Calculated properties

## Ba$_2$BiTe in C2/m, no. 12
r²SCAN+rVV10 results
rigidity modulus: 14 GPa
Young's modulus of elasticity: 36 GPa

## RuOs$_3$Ge$_4$ in R3, no. 146
r²SCAN+rVV10 results
rigidity modulus: 81 GPa
Young's modulus of elasticity: 214 GPa

## Yb$_2$GaSi in Amm2, no. 38
DFT-PBEsol results
rigidity modulus: 40 GPa
Young's modulus of elasticity: 97 GPa

## Nb3W in Pmma
DFT-r2SCAN results
rigidity modulus: 36 GPa
Young's modulus of elasticity: 101 GPa

## TmHF$_2$ in Pnma, no. 62
DFT-r2SCAN results
rigidity modulus: 45.5 GPa
Young's modulus of elasticity: 117 GPa

## KFePt2O6 in P-31m
r²SCAN+U results
rigidity modulus: 25 GPa
Young's modulus of elasticity: 64 GPa

## LiAg3Sc4S8 in R-3m
DFT-r2SCAN results
rigidity modulus: 29 GPa
Young's modulus of elasticity: 78 GPa

## hollandite titanium dioxide in I4/m, no. 87
DFT-r2SCAN results
rigidity modulus: 42 GPa
Young's modulus of elasticity: 111 GPa
experimental value: TiO2 (phase not stated): shear modulus 113 GPa (polycrystal, 298 K), Young's modulus 283 GPa (298 K, isotropic average from single-crystal elastic constants)